C$_{12}$H$_{14}$N$_2$O$_5$ in P-1 | r²SCAN+rVV10 | electrons per atom (filled shells, N 2p) 3.1 | band centre from the valence band top (filled shells, N 2p) -6.32 eV
As$_2$I$_2$SeTe in Pm | r²SCAN+rVV10 | electrons per atom (filled shells, As 4s) 1.9 | band centre from the valence band top (filled shells, As 4s) -10.13 eV | electrons per atom (filled shells, As 4p) 2.8 | electrons per atom (filled shells, Te 5s) 1.9 | band centre from the valence band top (filled shells, Te 5s) -10.69 eV | electrons per atom (filled shells, Te 5p) 4.0
AgCeSb$_2$ in P4/nmm | r²SCAN+rVV10 | electrons per atom (filled shells, Sb 5s) 1.6 | band centre from the Fermi level (filled shells, Sb 5s) -9.23 eV | electrons per atom (filled shells, Sb 5p) 3.5 | band centre from the Fermi level (filled shells, Sb 5p) -2.58 eV
GaPu$_3$ in Pm-3m | DFT (r2SCAN) | electrons per atom (filled shells, Ga 4p) 1.8 | band centre from the Fermi level (filled shells, Ga 4p) -1.33 eV
SrAl2O4 in P6122 | DFT (r2SCAN) | electrons per atom (filled shells, Al 3p) 0.7 | band centre from the valence band top (filled shells, Al 3p) -2.90 eV | electrons per atom (filled shells, O 2p) 5.3 | band centre from the valence band top (filled shells, O 2p) -1.89 eV
K$_2$NaSb in P6$_3$/mmc | r²SCAN+rVV10 | electrons per atom (filled shells, K 3p) 6.0 | band centre from the valence band top (filled shells, K 3p) -14.73 eV | electrons per atom (filled shells, Sb 5s) 1.8 | band centre from the valence band top (filled shells, Sb 5s) -7.47 eV | electrons per atom (filled shells, Sb 5p) 4.8 | band centre from the valence band top (filled shells, Sb 5p) -0.56 eV
trichloroethane (C$_2$H$_3$Cl$_3$) in P2$_1$/c | r²SCAN+rVV10 | electrons per atom (filled shells, C 2p) 3.0 | electrons per atom (filled shells, H 1s) 0.7 | band centre from the valence band top (filled shells, H 1s) -5.16 eV | electrons per atom (filled shells, Cl 3p) 5.1 | band centre from the valence band top (filled shells, Cl 3p) -1.65 eV
AlO$_3$Sb in P2$_1$2$_1$2$_1$ | r²SCAN+rVV10 | electrons per atom (filled shells, Al 3p) 0.7 | band centre from the valence band top (filled shells, Al 3p) -3.47 eV | electrons per atom (filled shells, Sb 5s) 1.5 | band centre from the valence band top (filled shells, Sb 5s) -5.31 eV | electrons per atom (filled shells, Sb 5p) 1.5 | band centre from the valence band top (filled shells, Sb 5p) -2.94 eV
CeGaBr in P-3m1 | r²SCAN+rVV10 | electrons per atom (filled shells, Ce 5d) 1.9 | band centre from the valence band top (filled shells, Ce 5d) -2.71 eV | electrons per atom (filled shells, Ce 4f) 1.2 | band centre from the valence band top (filled shells, Ce 4f) -0.27 eV | electrons per atom (filled shells, Ga 4s) 1.0 | band centre from the valence band top (filled shells, Ga 4s) -6.42 eV
calcium zirconium oxide (CaZrO$_3$) in Pnma | DFT (r2SCAN) | electrons per atom (filled shells, Zr 4d) 1.8 | band centre from the valence band top (filled shells, Zr 4d) -3.00 eV | electrons per atom (filled shells, O 2p) 5.1 | band centre from the valence band top (filled shells, O 2p) -1.91 eV
IrSi2 in Fm-3m | DFT (r2SCAN) | electrons per atom (filled shells, Ir 5d) 8.2 | band centre from the Fermi level (filled shells, Ir 5d) -3.88 eV | electrons per atom (filled shells, Si 3p) 2.6 | band centre from the Fermi level (filled shells, Si 3p) -4.58 eV
Ge$_8$Ni$_{13}$Zn in P3$_1$21 | DFT (r2SCAN) | electrons per atom (filled shells, Ni 3d) 8.9 | band centre from the Fermi level (filled shells, Ni 3d) -2.30 eV | electrons per atom (filled shells, Zn 3d) 9.9 | band centre from the Fermi level (filled shells, Zn 3d) -7.88 eV | electrons per atom (filled shells, Ge 4s) 1.5 | band centre from the Fermi level (filled shells, Ge 4s) -9.82 eV
Zr₄InC₂P in #187 | DFT (r2SCAN) | electrons per atom (filled shells, Zr 4d) 2.9 | electrons per atom (filled shells, In 5s) 1.2 | band centre from the Fermi level (filled shells, In 5s) -5.11 eV | electrons per atom (filled shells, In 5p) 2.2 | band centre from the Fermi level (filled shells, In 5p) -2.02 eV | electrons per atom (filled shells, C 2p) 3.3
costibite cobalt antimony sulfide | DFT (r2SCAN) | electrons per atom (filled shells, S 3p) 4.6 | band centre from the Fermi level (filled shells, S 3p) -4.69 eV
AgCoPd$_2$ in R-3m | DFT (r2SCAN) | electrons per atom (filled shells, Co 3d) 7.6 | band centre from the Fermi level (filled shells, Co 3d) -2.86 eV | electrons per atom (filled shells, Pd 4d) 9.4 | band centre from the Fermi level (filled shells, Pd 4d) -2.86 eV | electrons per atom (filled shells, Ag 4d) 9.9 | band centre from the Fermi level (filled shells, Ag 4d) -4.76 eV
Au$_4$Ge$_2$La$_3$ in C2/m | DFT (r2SCAN) | electrons per atom (filled shells, La 5d) 2.0 | band centre from the Fermi level (filled shells, La 5d) -2.76 eV | electrons per atom (filled shells, La 4f) 0.2 | band centre from the Fermi level (filled shells, La 4f) -1.91 eV | electrons per atom (filled shells, Au 5d) 9.6 | band centre from the Fermi level (filled shells, Au 5d) -4.90 eV
Au$_4$BaLa in I-4m2 | DFT (r2SCAN) | electrons per atom (filled shells, Au 5d) 9.7 | band centre from the Fermi level (filled shells, Au 5d) -4.59 eV
Ba$_2$NbO$_6$Zn in Fm-3m | DFT (r2SCAN) | electrons per atom (filled shells, O 2p) 5.1 | band centre from the Fermi level (filled shells, O 2p) -1.81 eV
AgAsO$_4$Sr in Imma | DFT (r2SCAN) | electrons per atom (filled shells, O 2p) 5.1 | band centre from the valence band top (filled shells, O 2p) -2.97 eV
As$_2$CrCuSr in I-4m2 | DFT (r2SCAN) | electrons per atom (filled shells, Cr 3d) 5.0 | band centre from the Fermi level (filled shells, Cr 3d) -2.10 eV | electrons per atom (filled shells, Cu 3d) 9.7 | band centre from the Fermi level (filled shells, Cu 3d) -3.12 eV | electrons per atom (filled shells, As 4s) 1.7 | band centre from the Fermi level (filled shells, As 4s) -11.30 eV
Sc2Pd3Si5 in Ibam | DFT (r2SCAN) | electrons per atom (filled shells, Sc 3d) 1.9 | band centre from the Fermi level (filled shells, Sc 3d) -2.31 eV | electrons per atom (filled shells, Pd 4d) 9.2 | band centre from the Fermi level (filled shells, Pd 4d) -4.99 eV | electrons per atom (filled shells, Si 3p) 2.9 | band centre from the Fermi level (filled shells, Si 3p) -4.41 eV
Sc3MgRh in C2/m | DFT (r2SCAN) | electrons per atom (filled shells, Sc 3d) 1.9 | band centre from the Fermi level (filled shells, Sc 3d) -1.55 eV | electrons per atom (filled shells, Rh 4d) 8.4 | band centre from the Fermi level (filled shells, Rh 4d) -2.93 eV
KGe2V3O9 in P63/mmc | r²SCAN+U | electrons per atom (filled shells, K 3p) 6.0 | band centre from the valence band top (filled shells, K 3p) -13.42 eV | electrons per atom (filled shells, Ge 4s) 0.5 | band centre from the valence band top (filled shells, Ge 4s) -9.54 eV | electrons per atom (filled shells, Ge 4p) 1.0 | band centre from the valence band top (filled shells, Ge 4p) -6.50 eV
bismuth sulphate (Bi$_2$(SO$_4$)$_3$) in R-3 | DFT (r2SCAN) | electrons per atom (filled shells, O 2p) 4.9 | band centre from the valence band top (filled shells, O 2p) -2.92 eV